## elementary step HCOO* + * → CO₂* + H* on Mo(110)
harmonic transition-state theory on r2SCAN+rVV10//rev-vdW-DF2 results
remark: the same calculation in rev-vdW-DF2 missed its lab check on barriers
decadic logarithm of the forward rate coefficient in s⁻¹ at 200 °C: 7.7
decadic logarithm of the forward rate coefficient in s⁻¹ at 300 °C: 8.7
decadic logarithm of the forward rate coefficient in s⁻¹ at 400 °C: 9.4
log₁₀(k_−1/s⁻¹), reverse step, per site with θ = 1 for each reacting adsorbate, T = 300 °C: 6.1

## diamond-cubic germanium (Fd3̄m), As–F complex (As_Ge–Fᵢ), at the measured lattice, charge 0, atom: Ge with 1 F at 2.02 Å, 3 Ge at 2.45 Å and 1 As at 2.67 Å, 2.0 Å from the defect
HSE06 ΔSCF on r2SCAN geometries results
remark: such values missed their lab check; one k-point can split like atoms by about 0.3 eV
Ge 2p BE shift vs. pristine crystal: 0.27 eV

## Ti(HBr)(NH)Br2 adsorbed on N/Ti-terminated TiN(100)
rev-vdW-DF2 results
remark: this method missed its lab check; some starts fell apart, so it may be short-lived
formation energy (reference phases: Ti(s), HBr(g), NH₃(g), H₂(g)): -5.67 eV

## heavily doped β-Ga₂O₃ (C2/m) in which Si occupies 1.67% of the Ga positions (N_Si = 6.3×10²⁰ cm⁻³), periodic array of neutral dopants, site beside 4 O, at the undoped r2SCAN lattice, no spin-orbit coupling
TASK on r2SCAN geometries results
remark: not checked against measurements
rms electron–impurity matrix element times supercell volume at momentum transfer 0.56 Å⁻¹, 0.92 eV from the band edge: 26 eV Å³

## 5-layer WS₂ slab with the stacking sequence AbA-BcB-CaC-AbA-BcB, sites lettered from the bottom, anions in capitals
DFT (LDA) results
remark: not checked against measurements
energy of the valence band top measured from the vacuum level above: -5.397 eV
EC − E_vac,top: -4.504 eV

## gaseous [Hf(OH)4]2
PBE0-D3(BJ) results
electric dipole moment: 0.03 D
E_HOMO: -8.33 eV
theoretical E_LUMO − E_HOMO: 7.75 eV
zero-point vibrational correction: 272.0 kJ mol⁻¹
standard entropy S° at 298 K: 603 J/(mol K)
harmonic frequency of the mode with the highest IR intensity: 257 cm⁻¹

## Ru(0001) with adsorbed CH₃CH(CH₃)CH₃
rev-vdW-DF2 results
remark: this method missed its lab check on binding energies
Gibbs adsorption energy within the harmonic approximation at 200 °C and 10 Pa: 0.55 eV
Gibbs adsorption energy within the harmonic approximation at 300 °C and 10 Pa: 0.77 eV
Gibbs adsorption energy within the harmonic approximation at 400 °C and 10 Pa: 0.99 eV

## HfF4(100), reaction Hf* + 4 F* + 4 Si(CH3)3(OCH3)(g) → Hf vacancy + Hf(OCH3)4(g) + 4 SiF(CH3)3(g) at a top Hf atom (originally bonded to 6 F), 1.52 nm² cell
ωB97M-V//r2SCAN+rVV10 results
remark: r2SCAN+rVV10 missed its lab check on which materials etch
ΔE_rxn per atom removed (overall reaction): 3.40 eV

## thin-film AlN(0001) capacitor (wurtzite phase, IrO₂-terminated SrIrO₃(001) electrodes, short-circuited), 8 cation planes thick, cubic perovskite SrIrO3 strained to fit the film, single domain, planes counted from the interface that the polarization points away from
r2SCAN+rVV10 results
remark: not checked against measurements; an electrode reconstructed; an interface reacted
average cation charge from Bader analysis in cation layer 1: 2.42 e
average cation charge from Bader analysis in cation layer 2: 2.39 e
average cation charge from Bader analysis in cation layer 3: 2.39 e
average cation charge from Bader analysis in cation layer 4: 2.40 e
average cation charge from Bader analysis in cation layer 5: 2.40 e
average cation charge from Bader analysis in cation layer 6: 2.39 e

## the reactant complex of the gas-phase reaction MoCl5 + SiH(NH2)3 → MoHCl4 + SiCl(NH2)3, doublet; second reactant: a molecular model of a hydride on nitride; surface modeled: silicon nitride
ωB97X-D3(BJ) results
ΔS with respect to the free reactants at 298 K and 1 bar: -184.9 J/(mol K)
molybdenum–nitrogen interatomic distance for the additional bond joining the reactants: 2.26 Å
bond order (Mayer) of the additional Mo···N bonding interaction between the reactants: 0.51
sum of Hirshfeld charges on the atoms of the first reactant: -0.18 e
α minus β electron population on the first reactant's atoms: 1.00

## titanium trialuminide (Al₃Ti) (I4/mmm), freestanding (101) thin film (t = 0.44 nm), D022 structure, 5 atomic layers, both faces Al-terminated and cut 0.87 Å above the next Al layer, 300 K, current along [1-1-1]
PBEsol on rescaled r2SCAN geometries results
remark: not checked against measurements; functionals differ widely on its moments
Sharvin conductance per unit width with EF shifted by -0.2 eV: 2.96 G₀/nm
Sharvin conductance per unit width with EF shifted by -0.1 eV: 2.56 G₀/nm
Sharvin conductance per unit width with EF shifted by +0.1 eV: 4.43 G₀/nm
Sharvin conductance per unit width with EF shifted by +0.2 eV: 4.30 G₀/nm

## CH3OH adsorbed on Si-terminated tetragonal MoSi2(112)
rev-vdW-DF2 results
ΔE_ZPE upon adsorption: 0.06 eV
total net Bader charge summed over the adsorbate atoms: -0.04 e
adsorption-induced work function shift Δφ for a surface area of 1.24 nm² per adsorbate: -0.80 eV
maximum harmonic vibrational wavenumber of the adsorbate: 3473 cm⁻¹

## Si(110), with one H on each top Si atom, etch step H2O2(g) → H2O (near the surface, with no covalent bond to it) + O (on the site's own Si and its neighbour Si), with the surface's Si-Si (the named bond) parted (the first reaction of H2O2 near the Si-Si chain bond of (*Si)(*SiH)SiF2; once the site has reacted with 1 HF), 1.25 nm² cell
HSE06-D3(BJ)//r2SCAN+rVV10 with a ωB97M-V cluster correction results
remark: r2SCAN+rVV10 missed its lab check on barriers; another bond may react more easily
forward barrier from the adsorbed state: 0.82 eV
ΔE‡ measured from the separated reactants: 0.51 eV
reverse barrier: 6.25 eV

## gallium zinc oxide (amorphous, 1 Ga per 1 Zn), O atom (bonded to 1 Ga and 2 Zn; 2.51 Å from the defect) at interstitial H (charge +1; as a hydroxyl; nearest metals Zn at 2.3 Å, Zn at 2.4 Å, Zn at 2.5 Å, Zn at 2.8 Å and Zn at 3.2 Å)
DFT-r2SCAN results
remark: such values missed their lab check; a learned potential made the glass; the sign means little, as η is near 1
¹⁷O quadrupolar coupling constant C_Q: -4.30 MHz
quadrupolar asymmetry parameter ηQ: 0.98

## a Si dangling bond (backed by three O) near the interface of nitrided SiO2 on Si(110), 6.1 Å into the amorphous SiO2 from interface 1, total charge 0, reaction: Si• + H2 → Si-H + H
DFT-HSE06 results
remark: one path at one site in one model; this method missed its lab check
ΔEIS vs. DB⁰ + H₂(g): 0.03 eV
saddle-point energy relative to the neutral dangling bond and H₂ at infinite separation: 0.49 eV
ΔEFS vs. DB⁰ + H₂(g): 0.36 eV
reaction energy for infinitely separated reactants and products: 0.32 eV

## Ag(CO) + Cl channel of gas-phase AgCl(CO) dissociation
r2SCAN-D4//ωB97X-D3(BJ) results
remark: not checked against measurements
bond dissociation energy (BDE) at 0 K: 4.39 eV